BiSn2Te4 (space group R-3m)
functional: r2SCAN+rVV10
net moment: 0.00 μB per atom

LaMoO5 (space group P-1)
functional: r2SCAN+U
energy of formation: -2.58 eV per atom

Li3Cd28VSe32 (space group P-43m)
functional: r2SCAN+rVV10
density: 5.38 g/cm³
energy above competing phases: 33 meV/atom
cohesive energy: 2.83 eV/atom

AlV2Se4 (space group Fd-3m)
functional: r2SCAN+rVV10
net moment: 0.00 μB per atom

MgSc4In5Te10 (space group C2/m)
functional: r2SCAN+rVV10
energy of formation: -0.92 eV per atom

NaRhSeS (space group R3m)
functional: HSE06
calculated least direct gap: 2.04 eV
calculated band gap with spin-orbit coupling: 1.80 eV

Fe8Sn3Se19 (space group P2_1/c), ISPIN = 1
functional: r2SCAN+rVV10
energy of formation: -0.33 eV per atom

La17ScZn18Si18 (space group P-6m2)
functional: r2SCAN
shear modulus: 60 GPa
Young's modulus: 144 GPa

MgAlBO4 (space group P1)
functional: r2SCAN
energy of formation: -3.01 eV per atom

Ni3Pd2Au (space group P-1)
functional: r2SCAN
remark: the magnetic order is undecided
net moment: 0.42 μB per atom

Ca7BeMn8Te8O48 (space group P1)
functional: r2SCAN+U
energy of formation: -2.00 eV per atom

Al4Mo2O9 (space group P-3c1)
functional: r2SCAN
net moment: 0.00 μB per atom

SrSnN2 (space group R-3m)
functional: HSE06
calculated band gap: 2.24 eV

GaSe2 (space group P-1), (010) surface plane
functional: r2SCAN
remark: on (010), nearest to Ga and Se
barrier to splitting gaseous H2 in r2SCAN: 1.07 eV
energy of H2's fragments side by side in r2SCAN: 0.94 eV
transition-state energy for splitting H2 in r2SCAN: 1.07 eV

BaFeO2F (space group P3121)
functional: HSE06
net moment: 0.00 μB per atom

BaZr6Ta2Sb4S24 (space group P-31m)
functional: r2SCAN
energy of formation: -1.27 eV per atom

Ni9CdInSnN3 (space group P3m1)
functional: r2SCAN
shear modulus: 71 GPa
Young's modulus: 190 GPa

KLi8CuCo5Si5O20 (space group Cc)
functional: r2SCAN+U
shear modulus: 39 GPa
Young's modulus: 100 GPa

GaPHCl (space group P-3m1)
functional: r2SCAN+rVV10
bulk modulus: 24 GPa

Fe2BeAl3 (space group Fd-3m)
functional: r2SCAN
density: 4.45 g/cm³
energy above competing phases: 42 meV/atom
cohesive energy: 4.19 eV/atom
states at Fermi level: 0.48 per eV per atom

AgCuMgSiS4 (space group I-4)
functional: HSE06
calculated band gap: 3.03 eV

AgPd3S4 (space group P2/m)
functional: r2SCAN
bulk modulus: 103 GPa

tolbachite (copper(II) chloride), (001) surface plane
functional: HSE06, as a correction to r2SCAN+rVV10
ionisation energy by HSE06: 8.21 eV
electron affinity by HSE06 at the most stable face: 5.35 eV

CaSnN2 (space group P6_3/mmc)
functional: an estimate of Ce³⁺'s light (r2SCAN+U ΔSCF and a learned potential's force constants, scaled to measurement)
estimated energy of Ce³⁺'s 5d-4f emission: 1.77 eV